## rhombohedral Mg2HgZnTe4 (R3m)
PBEsol results
lowest optical phonon at the zone centre (negative if imaginary): 19.07 cm⁻¹
lattice thermal conductivity across the c axis at 300 K: 2.630 W/(m K)

## rhombohedral Sc2CF2 (R-3m), (0001) plane strained biaxially by +1.5%
r2SCAN+D3(BJ) results
remark: without LO-TO splitting
highest zone-center phonon frequency: 666 cm⁻¹

## trigonal In2GaPBi2 (P3m1)
r2SCAN results
volume: 31.9 Å³ per atom

## TiTa2Ru (I4/mmm)
r2SCAN results
formation energy: -0.37 eV per atom

## tetragonal BaPd2P2 (P4/mmm)
HSE06 results
volume: 21.0 Å³ per atom

## cubic aluminum monotelluride (AlTe) (Fm-3m), +1.5% [001] uniaxial strain, lateral dimensions fixed
PBEsol results
lowest optical phonon at the zone centre (negative if imaginary): 117.8 cm⁻¹

## ScPt6Cu (P4/mmm)
PET-OMat-S (machine-learned potential) results
remark: without LO-TO splitting
highest zone-center phonon frequency: 234 cm⁻¹

## tetragonal NaCu2VSe4 (P-42m)
HSE06 results
volume: 28.5 Å³ per atom

## Cu3PTe4 (P-43m)
r2SCAN+SOC results
formation energy: -0.01 eV per atom

## SnSi3 (R3m)
GFN1-xTB (tight binding) results
volume: 24.1 Å³ per atom

## trigonal Ba2CaMg6Sb6 (P-31m)
PBEsol results
hole mass (harmonic mean over directions): 0.221 m_e
shear modulus (Hill average): 25.81 GPa
Young's modulus (Hill average): 63.76 GPa
highest zone-centre vibration of the computed cell: 247.3 cm⁻¹
energy of mixing from CaMg2Sb2 and BaMg2Sb2 in the P-3m1 structure: 13.16 meV/atom
Poisson's ratio (Hill average): 0.235

## rhombohedral Mg2InAl3O8 (R-3m)
G0W0+BSE results
refractive index at 589 nm with excitons: 1.745

## cubic Cs2SrRuO6 (Fm-3m)
PBEsol results
remark: doubtful
hole mass (harmonic mean over directions): 3.572 m_e

## monoclinic FrTl2NbSeS3 (Cm)
HSE06 results
theoretical band gap: 2.74 eV

## tetragonal MgZn4O5 (I4/mmm)
MACE-MPA-0 (machine-learned potential) results
formation energy: -1.71 eV per atom

## Sn3Si2Ge (Imm2), -1.5% biaxial strain in the (001) plane
HSE06 results
theoretical smallest direct gap: 0.996 eV
energy relative to the unstrained cell: 4.547 meV/atom
mean in-plane stress, positive in tension: -1.775 GPa